Simulation summary

- BiMnSbO₆ (P-31c, No. 163), Mössbauer signal from 121Sb nuclei: r2SCAN meta-GGA Sb Mössbauer shift δ (w.r.t. InSb) 7.69 mm/s, Mössbauer quadrupole coupling of antimony -2.01 mm/s, electric field gradient V_zz at Sb 4.59 ×10²¹ V/m², EFG asymmetry parameter η at the Sb site 0.02
- Fe₂NiAl₃ (Pmmm, No. 47): r2SCAN meta-GGA rigidity modulus 77.4 GPa, Young's modulus 195 GPa, transverse contraction ratio 0.26, density 5.61 g cm⁻³, bulk modulus (K) 131 GPa, universal anisotropy index (5G_V/G_R + K_V/K_R − 6) 2.7
- Ti₃VC₂Sb₂ (P3m1, No. 156): r2SCAN meta-GGA N(E_F) 0.43 per eV per atom
- Y₃Ru (Pnma, No. 62): r2SCAN meta-GGA volume-normalized absorption cross section of a small nanosphere in water (400–700 nm) 14 μm²/μm³, volume-normalized absorption cross section of a small nanosphere in water (700–1350 nm) 5.7 μm²/μm³